Computed values

compound & system & functional & remark & bond length d(Ta-H) [Å] & shortest Ta–Ta bond [Å] & largest bonded Ta–Ta distance [Å] \\
\hline
bare Ta(110) & surface Ta atom (bonded to H and 10 Ta; level with the adsorbate-free surface's top heavy atom; one of 2 alike) beside the adsorbed product of the step SiHMe3 → SiMe3* + H*, coverage 0.81 per nm² & r²SCAN+rVV10 & the product may have lower forms & 1.98 & 2.77 & 3.29 \\